DFT results

| Formula | Symmetry | Case | Functional | Remark | Result |
|---|---|---|---|---|---|
| A15 V3Sb | Pm-3n | - | PBE | doubtful | N(E) within ~0.2 eV of E_F 0.562 states/eV per atom |
| Heusler InNi2Zr | - | - | MS2 | - | N(E) within ~0.2 eV of E_F 0.783 states/eV per atom; Fermi velocity averaged over the Fermi surface 3.467 10⁵ m/s |
| InBAs2 | P-4m2 | - | LDA | doubtful | N(E) within ~0.2 eV of E_F 0.040 states/eV per atom |
| ordered Hf0.5Ti0.5B | P4/mmm | - | PBEsol | - | N(E) within ~0.2 eV of E_F 0.570 states/eV per atom; Fermi velocity averaged over the Fermi surface 6.154 10⁵ m/s; G_VRH 89.64 GPa; Young's modulus (Voigt–Reuss–Hill average) 230.3 GPa; elastic stiffness coefficient c11 291.8 GPa; elastic stiffness coefficient c12 185.6 GPa |
| GaAg2Au | P-6m2 | - | AM05 | doubtful | N(E) within ~0.2 eV of E_F 0.310 states/eV per atom; Fermi velocity averaged over the Fermi surface 8.313 10⁵ m/s |
| AlCu | P3m1 | - | PW91 | - | N(E) within ~0.2 eV of E_F 0.290 states/eV per atom; Fermi velocity averaged over the Fermi surface 7.964 10⁵ m/s |
| β1-trinickel silicide | - | - | AM05 | doubtful | N(E) within ~0.2 eV of E_F 0.455 states/eV per atom |
| Al2TaW | P4/mmm | lattice parameters set to TiTaAl2 values | LDA | - | N(E) within ~0.2 eV of E_F 0.630 states/eV per atom; Fermi velocity averaged over the Fermi surface 4.844 10⁵ m/s |
| PtMo | Pmma | - | LDA | - | N(E) within ~0.2 eV of E_F 0.703 states/eV per atom; Fermi velocity averaged over the Fermi surface 3.840 10⁵ m/s |
| cubic Laves phase lanthanum dialuminide | - | - | PBEsol+SOC | - | N(E) within ~0.2 eV of E_F 0.638 states/eV per atom |
| BePd2 | I4/mmm | - | LDA | - | N(E) within ~0.2 eV of E_F 0.319 states/eV per atom; Fermi velocity averaged over the Fermi surface 8.174 10⁵ m/s |
| B2 PdCu | Pm-3m | +2.4% biaxial strain in the (001) plane, other dimensions held | PBEsol | doubtful | N(E) within ~0.2 eV of E_F 0.725 states/eV per atom |
| CuMgP | P63/mmc | - | r2SCAN | - | N(E) within ~0.2 eV of E_F 0.077 states/eV per atom |
| TaMoC2 | P-3m1 | lattice parameters set to MoVC2 values | PW91 | - | N(E) within ~0.2 eV of E_F 0.515 states/eV per atom; Fermi velocity averaged over the Fermi surface 4.230 10⁵ m/s |
| Ti2NiRh | P4/mmm | - | PBEsol | - | N(E) within ~0.2 eV of E_F 1.151 states/eV per atom; Fermi velocity averaged over the Fermi surface 2.720 10⁵ m/s; G_VRH 49.97 GPa; Young's modulus (Voigt–Reuss–Hill average) 138.0 GPa; elastic stiffness coefficient c11 253.2 GPa; elastic stiffness coefficient c12 155.7 GPa |
| NbAl | I41/amd | - | LDA | - | N(E) within ~0.2 eV of E_F 0.527 states/eV per atom; Fermi velocity averaged over the Fermi surface 4.366 10⁵ m/s |
| C15 CaPd2 | Fd-3m | - | PBE | - | N(E) within ~0.2 eV of E_F 0.522 states/eV per atom |
| SnZnLu | F-43m | - | PBEsol | - | N(E) within ~0.2 eV of E_F 0.519 states/eV per atom; Fermi velocity averaged over the Fermi surface 6.415 10⁵ m/s; G_VRH 27.02 GPa; Young's modulus (Voigt–Reuss–Hill average) 71.61 GPa; elastic stiffness coefficient c11 118.0 GPa; elastic stiffness coefficient c12 43.47 GPa |
| Zn3V | Pm-3m | P = 4 GPa | r2SCAN | - | N(E) within ~0.2 eV of E_F 0.441 states/eV per atom; Fermi velocity averaged over the Fermi surface 3.992 10⁵ m/s |
| AlB2-type yttrium diboride | - | uniaxial ε_[11-20] = +2%, ε_⊥ = 0 | PW91 | - | N(E) within ~0.2 eV of E_F 0.318 states/eV per atom; Fermi velocity averaged over the Fermi surface 6.018 10⁵ m/s |
| Ti2CGe MAX phase | - | under uniaxial strain of -0.75% in the [0001] direction | PBEsol | - | N(E) within ~0.2 eV of E_F 0.391 states/eV per atom; strain energy 0.619 meV atom⁻¹; σ_uniaxial (tensile > 0) -1.951 GPa |
| MoVTa2C2 | P3m1 | - | revPBE | - | N(E) within ~0.2 eV of E_F 0.432 states/eV per atom |
| gamma-CuTi | P4/nmm | - | r2SCAN | - | N(E) within ~0.2 eV of E_F 0.580 states/eV per atom; Fermi velocity averaged over the Fermi surface 3.934 10⁵ m/s |
| PtAl5 | P4/mmm | - | PBEsol | - | N(E) within ~0.2 eV of E_F 0.397 states/eV per atom |